DFT results

| formula | case | functional | remark | thermodynamic threshold energy at 0 K [eV] |
|---|---|---|---|---|
| gas-phase dissociative electron attachment e⁻ + NbO(OMe) → NbO⁻ + OCH3 | - | PBE0-D3(BJ)//ωB97X-D3(BJ) | not checked against measurements | 3.04 |
| gas-phase dissociative ionization e⁻ + IMe → C4H5N2 (SMILES C[N+]1=[C-][N]C=C1) + CH3⁺ + 2 e⁻ | parent molecule: 1,3-dimethylimidazol-2-ylidene | ωB97M-V//ωB97X-D3(BJ) | - | 13.06 |
| the gas-phase dissociative ionization e⁻ + GeClBr → GeBr⁺ + Cl + 2 e⁻ | - | PBE0-D3(BJ)//ωB97X-D3(BJ) | not checked against measurements | 11.37 |
| SiH3⁻ formation from Te(SiH3)2 by gas-phase DEA with loss of neutral Te(SiH3) | - | B2GP-PLYP-D3(BJ)//ωB97X-D3(BJ) | not checked against measurements | 1.45 |
| gas-phase dissociative electron attachment e⁻ + In(OEt) → In + OEt⁻ | - | CCSD(T)//ωB97X-D3(BJ) | not checked against measurements | 1.81 |
| the gas-phase dissociative ionization e⁻ + GaFI → GaI⁺ + F + 2 e⁻ | - | CCSD(T)//ωB97X-D3(BJ) | not checked against measurements | 12.36 |
| gas-phase dissociative ionization e⁻ + Hf(CH2tBu)Cl3 → Hf(CH2tBu)Cl2 + Cl⁺ + 2 e⁻ | - | PBE0-D3(BJ)//ωB97X-D3(BJ) | not checked against measurements | 18.32 |
| dissociative (e,2e) reaction of gas-phase Ge2H6 leading to neutral GeH2(GeH3) and the H⁺ ion | - | r²SCAN-D4//ωB97X-D3(BJ) | not checked against measurements | 16.97 |
| loss of Br⁻ from SiHBr2 on gas-phase electron attachment to leave neutral SiHBr | - | PBE0-D3(BJ)//ωB97X-D3(BJ) | not checked against measurements | -0.42 |
| gas-phase dissociative electron attachment e⁻ + SnMe3Br → SnMe3 + Br⁻ | - | PBE0-D3(BJ)//ωB97X-D3(BJ) | not checked against measurements | 0.44 |
| the gas-phase ion-pair formation e⁻ + SiMe2I2 → SiMe2I⁺ + I⁻ + e⁻ | - | CCSD(T)//ωB97X-D3(BJ) | not checked against measurements | 6.94 |
| the gas-phase dissociative ionization e⁻ + Ti(SH) → Ti⁺ + SH + 2 e⁻ | - | r²SCAN-D4//ωB97X-D3(BJ) | not checked against measurements | 10.02 |
| gas-phase ion-pair formation e⁻ + BH2(OSiMe3) → BH2⁺ + OSiMe3⁻ + e⁻ | - | ωB97M-V//ωB97X-D3(BJ) | not checked against measurements | 11.84 |
| the gas-phase ion-pair formation e⁻ + BH2(NH3) → BH2⁻ + NH3⁺ + e⁻ | - | CCSD(T)//ωB97X-D3(BJ) | not checked against measurements; a ground state's spin is unsure | 11.16 |
| gas-phase dissociative ionization e⁻ + AlMe3(thf) → AlMe3 + THF⁺ + 2 e⁻ | thf: tetrahydrofuran | B2GP-PLYP-D3(BJ)//ωB97X-D3(BJ) | not checked against measurements | 10.31 |
| the gas-phase dissociative electron attachment e⁻ + HNO3 → HONO + O⁻ | parent molecule: nitric acid | CCSD(T)//ωB97X-D3(BJ) | not checked against measurements | 1.64 |
| gas-phase negative ion formation via e⁻ + GeHI → GeH⁻ + I | - | r²SCAN-D4//ωB97X-D3(BJ) | not checked against measurements | 1.53 |
| reaction NH2Cl(g) + e⁻ → NH2⁺(g) + Cl(g) + 2e⁻ | - | ωB97M-V//ωB97X-D3(BJ) | not checked against measurements | 13.72 |
| the gas-phase ion-pair formation e⁻ + Ni(EtCp)H → Ni(EtCp)⁺ + H⁻ + e⁻ | - | ωB97M-V//ωB97X-D3(BJ) | not checked against measurements; a ground state's spin is unsure | 8.73 |
| gas-phase dissociative ionization e⁻ + GaHEt2 → GaEt2 + H⁺ + 2 e⁻ | - | CCSD(T)//ωB97X-D3(BJ) | not checked against measurements | 17.04 |
| gas-phase ion-pair formation e⁻ + Al(iPr)Cl → AlCl⁻ + iPr⁺ + e⁻ | - | CCSD(T)//ωB97X-D3(BJ) | not checked against measurements | 8.31 |
| the gas-phase dissociative electron attachment e⁻ + SnCl3(SMe) → SnCl3 + SMe⁻ | - | B2GP-PLYP-D3(BJ)//ωB97X-D3(BJ) | not checked against measurements | 1.02 |
| the gas-phase dissociative electron attachment e⁻ + TaCl5(NMe3) → TaCl5⁻ + NMe3 | - | ωB97M-V//ωB97X-D3(BJ) | not checked against measurements | -1.62 |
| dissociative (e,2e) reaction of gas-phase CF3Br leading to neutral CF3 and the Br⁺ ion | - | r²SCAN-D4//ωB97X-D3(BJ) | - | 14.72 |